First-principles data

1. monoclinic ZrO2 in P21/c, pair made of Ca incorporated on the Zr sublattice and H at an interstitial site, charge 0, spin 1/2, about C1 symmetry, nucleus: Zr with 7 O at 2.07 to 2.23 Å, 3.56 Å from the atom with the most spin, mean of 2 alike: HSE06 (remark: this charge is never the stable one; the isotropic part lacks core polarization) axial ⁹¹Zr hyperfine coupling b (A∥ = a + 2b) -0.54 MHz